Calculated properties

rhombohedral SrLa₂Si₂S₂ (#166), (101̄7) face by PBEsol → surface energy 0.7 J/m2